[MGGAC] Rh₃Ni₂Cu [P3m1, no. 156]: N(E) within ~0.2 eV of EF = 0.904 states/eV per atom, spin polarisation in the vicinity of the Fermi level = -18.94 %, maximum atom-resolved spin moment = 1.001 μB
[WC] Ta2VWN4 [P3m1], -3.6% biaxial strain in the (0001) plane: N(E) within ~0.2 eV of EF = 0.233 states/eV per atom
[hybrid DFT (HSE06)] Y₂RuZnC [P4/mmm, no. 123], +2% (100) biaxial strain, out-of-plane dimension fixed: N(E) within ~0.2 eV of EF = 0.225 states/eV per atom, strain energy = 16.26 meV per atom, average in-plane normal stress (+ tensile, − compressive) = 6.548 GPa
[LAK] BaSr₂Hg₄ [Immm, no. 71]: N(E) within ~0.2 eV of EF = 0.764 states/eV per atom
[SCAN] Sc2YB2N5 [R3m], at 1.5 GPa: N(E) within ~0.2 eV of EF = 0.443 states/eV per atom
[r2SCAN+SOC] Sr2Cu3O5 [Cmmm], +1.6% uniaxial strain along [100]: N(E) within ~0.2 eV of EF = 0.316 states/eV per atom, strain energy = 1.964 meV per atom, σ_uniaxial (tensile > 0) = 2.945 GPa
[DFT (r2SCAN)] Ba₃SrAu₂O [C2/m, no. 12]: N(E) within ~0.2 eV of EF = 0.747 states/eV per atom
[rev-vdW-DF2] Ca₃Ag₂Ga [P4/mmm, no. 123], (100) biaxial strain, ε = -1%: N(E) within ~0.2 eV of EF = 0.616 states/eV per atom
[EV93] ordered Sn₀.₅Ge₀.₅ [C2/m, no. 12], (001) biaxial strain, ε = +0.8%: N(E) within ~0.2 eV of EF = 0.011 states/eV per atom
[BEEF-vdW] BaAu4Sb2 [R-3m], on the lattice of SrAu4Sb2: N(E) within ~0.2 eV of EF = 0.240 states/eV per atom
[LDA (VWN)] L12 USn₃ (remark: not the ground state): N(E) within ~0.2 eV of EF = 1.853 states/eV per atom, average Fermi velocity = 1.934 10⁵ m/s
[DFT (r2SCAN)] Ca2Pt2Zn [Immm]: N(E) within ~0.2 eV of EF = 0.394 states/eV per atom, isotropic shear modulus μ (Hill approximation) = 37.34 GPa, polycrystalline Young's modulus (Hill) = 98.07 GPa, Poisson's ratio (Hill) = 0.313, longitudinal sound velocity vl (polycrystalline) = 4.012 km/s, vt (polycrystal) = 2.092 km/s
[PBEsol+SOC] NpCuPO [P4/nmm, no. 129], under uniaxial strain of +2.4% in the [001] direction: N(E) within ~0.2 eV of EF = 1.255 states/eV per atom, maximum atom-resolved spin moment = 2.788 μB, maximum magnitude of the site-projected orbital moment = 2.333 μB
[LAK] HfTi₃Si₂Ge₂ [Pm, no. 6]: N(E) within ~0.2 eV of EF = 0.262 states/eV per atom
[DFT (r2SCAN)] ZrRhAl₅ [P4/mmm, no. 123], -2.4% (100) biaxial strain, out-of-plane dimension fixed: N(E) within ~0.2 eV of EF = 0.288 states/eV per atom, average in-plane normal stress (+ tensile, − compressive) = -8.587 GPa
[AM05] dicobalt triselenide [P2₁/m, no. 11]: N(E) within ~0.2 eV of EF = 0.760 states/eV per atom
[DFT (LDA)] MoCo4Al5 [P4/mmm], -3% biaxial strain in the (100) plane (remark: doubtful: the average over energy may be far from the value at the Fermi level itself, and can even change the other way): N(E) within ~0.2 eV of EF = 0.595 states/eV per atom
[hybrid DFT (HSE06)] ZrAuCuIn [F-43m], on the lattice of ZrRhCuIn: N(E) within ~0.2 eV of EF = 0.290 states/eV per atom, average Fermi velocity = 7.998 10⁵ m/s
[rev-vdW-DF2] Zr2TiWSi4 [Pm]: N(E) within ~0.2 eV of EF = 0.528 states/eV per atom
[HSE12s] NbV₅ [Cmmm, no. 65] (remark: doubtful: it relaxed to a cell whose proportions differ from the given one's by over 8%): N(E) within ~0.2 eV of EF = 1.128 states/eV per atom
[HSE06+D3(BJ)] BiTaSe4 [C2/m]: N(E) within ~0.2 eV of EF = 0.068 states/eV per atom
[DFT-PBEsol] NbRu₂Al₆ [Fmmm, no. 69]: N(E) within ~0.2 eV of EF = 0.813 states/eV per atom, spin polarisation in the vicinity of the Fermi level = -2.21 %, maximum atom-resolved spin moment = 0.256 μB
[MGGAC] Nb₂Fe₃Al [P4/mmm, no. 123]: N(E) within ~0.2 eV of EF = 0.452 states/eV per atom, spin polarisation in the vicinity of the Fermi level = 47.12 %, maximum atom-resolved spin moment = 1.721 μB
[DFT-PBEsol] HgSiSe [P3m1]: N(E) within ~0.2 eV of EF = 0.296 states/eV per atom, average Fermi velocity = 8.122 10⁵ m/s
[hybrid DFT (HSE06)] hafnium monosilicide [Fm3̄m, no. 225]: N(E) within ~0.2 eV of EF = 0.192 states/eV per atom, average Fermi velocity = 5.826 10⁵ m/s
[DFT (r2SCAN)] U₂PtC₂ [I4/mmm, no. 139]: N(E) within ~0.2 eV of EF = 0.822 states/eV per atom, spin polarisation in the vicinity of the Fermi level = 49.19 %, maximum atom-resolved spin moment = 1.326 μB
[SOGGA] VCr2Mn3 [P4/mmm], +2.25% shear strain between [001] and [110]: N(E) within ~0.2 eV of EF = 1.351 states/eV per atom
[DFT-PBEsol] Cd₃NbAu₄ [P4/mmm, no. 123], lattice parameters set to Mg₃NbAu₄ values: N(E) within ~0.2 eV of EF = 0.399 states/eV per atom
[DFT (r2SCAN)] Cu₂InBi [Pmm2, no. 25]: N(E) within ~0.2 eV of EF = 0.320 states/eV per atom, average Fermi velocity = 9.892 10⁵ m/s
[PBEsol+SOC] Ni₅AuIn₂ [I4/mmm, no. 139]: N(E) within ~0.2 eV of EF = 0.914 states/eV per atom, maximum atom-resolved spin moment = 0.166 μB, maximum magnitude of the site-projected orbital moment = 0.017 μB
[DFT (r2SCAN)] LaGd₂SnO [P4/mmm, no. 123] (remark: not the ground state): N(E) within ~0.2 eV of EF = 0.802 states/eV per atom, spin polarisation in the vicinity of the Fermi level = 31.68 %, maximum atom-resolved spin moment = 7.112 μB
[DFT (LDA)] Ge₂TeSe₆ [C2/m, no. 12], lattice parameters set to Sn₂TeSe₆ values: N(E) within ~0.2 eV of EF = 0.162 states/eV per atom